Simulation summary

[r²SCAN] TbAl4 [Imma]: formation energy per atom = -0.38 eV per atom
[r²SCAN] rhombohedral Ti₂Ta₂C₃ [R-3m]: formation energy per atom = -0.89 eV per atom
[r²SCAN] orthorhombic SrNiZn [Pnma]: formation energy per atom = -0.09 eV per atom
[r²SCAN] ThMn2Co3 [P6/mmm]: formation energy per atom = -0.07 eV per atom
[revTPSS] Hf3Zn3N [Fd-3m]: formation energy per atom = -0.78 eV per atom
[r²SCAN] Ba3Ti3O6(BO3)2 [P-62m]: formation energy per atom = -3.21 eV per atom
[r²SCAN] orthorhombic cesium lead iodide dibromide (CsPbIBr₂) [Pnma]: formation energy per atom = -1.39 eV per atom
[r²SCAN] HfZr2C3 [P-3m1]: formation energy per atom = -1.03 eV per atom